DFT results

- (111)-oriented L1₂-ordered AgPd₃ surface, film thickness 9.0 Å: r2SCAN meta-GGA surface energy 1.37 J/m2
- (001)-oriented V surface [Pm3̄n, No. 223], film thickness 11.2 Å: MS-PBEl (remark: doubtful: it includes the strain energy of another functional's geometry) surface energy 2.79 J/m2 [experimental value: V (bcc, Im-3m): mean surface energy 2.5 J/m²]
- InAlS2 [C2/m], (110) surface, 15.2 Å film: rev-vdW-DF2 (remark: doubtful: it includes the strain energy of another functional's geometry) surface energy 0.65 J/m2
- (112̄0)-oriented Ga₂MoTa₃C₂ surface [P3m1, No. 156], film thickness 7.7 Å: DFT (PBEsol) surface energy 2.84 J/m2
- IrInO4 [P2/c], (001) surface, 7.9 Å film: LDA (VWN) (remark: doubtful: it includes the strain energy of another functional's geometry) surface energy 1.61 J/m2
- LaYNiCu [F-43m], (110) surface, 4.9 Å film: DFT (PBEsol) surface energy 0.83 J/m2
- K2UO4 [I4/mmm], (001) surface, 19.8 Å film: r2SCAN meta-GGA surface energy 0.23 J/m2
- La6CSb2 [Fm-3m], (111) surface, 11.5 Å film: DFT (PBEsol) surface energy 0.69 J/m2